First-principles data

Within transition-state theory on r2SCAN+rVV10, the reaction HfCl4 → HfCl3* + Cl* at a full inhibitor layer of 1-hexene (bound by BuCHCH2 → C6H11* + ½ H2; 2.7 per nm²) on bare Cu(111) (1.48 nm² cell, gas at 10 Pa) (remark: not checked against measurements; the inhibitors move aside, over an unknown barrier; the top may be a constrained point on the way into the layer; with estimated vibrations) is found to have a lg(k_rev/s⁻¹), T = 250 °C of 9.8 and a log10 of the gross forward rate per site in s⁻¹ at 250 °C, not corrected for the reverse reaction of 4.1.
Within transition-state theory on r2SCAN+rVV10, the reaction C2H5S* → C2H5* + S* at a full inhibitor layer of diethyl disulfide (bound by Et2S2 → 2 C2H5S*; 2.5 per nm²) on Ru(0001) (clean surface) (simulation cell cross-section 1.57 nm²) (remark: this method missed its lab check on layers' densities and losses; the products may lie far above their lowest places; with estimated vibrations) is found to have a lg(k_rev/s⁻¹), T = 250 °C of 8.3.
Within transition-state theory on optB88-vdW//r2SCAN+rVV10, the reaction MoO2Cl2 → MoOCl2* + O* at a full inhibitor layer of hexanethiol (bound by HexSH → C6H13S* + ½ H2; 5.9 per nm²), less one molecule per cell, on Mo(110) (clean surface) (1.54 nm² supercell, gas pressure 10 Pa) (remark: not checked against measurements; from a constrained structure, not a true saddle; the inhibitors move aside, over an unknown barrier; the reference layer relaxed to a lower form; the top may be a constrained point on the way into the layer; with estimated vibrations) is found to have a lg(k_rev/s⁻¹), T = 400 °C of -11.4 and a decadic logarithm of the reaction probability per incident molecule at 400 °C of -3.0.
Within transition-state theory on optB88-vdW//r2SCAN+rVV10, the reaction [C2H5S]* + Ru(tmm)(CO)3 → [C2H5S]Ru(tmm)(CO)2* + CO (Ru(tmm)(CO)3 = tricarbonyl(trimethylenemethane)ruthenium) at a full inhibitor layer of diethyl sulfide (bound by Et2S → C2H5S* + C2H5*; 2.2 per nm²) on clean TiN(100) surface (1.78 nm² supercell, gas pressure 10 Pa) (remark: not checked against measurements; a higher saddle may lie on the way; an unconfirmed saddle; other bonds change too; with estimated vibrations) is found to have a lg(k_rev/s⁻¹), T = 250 °C of 3.3.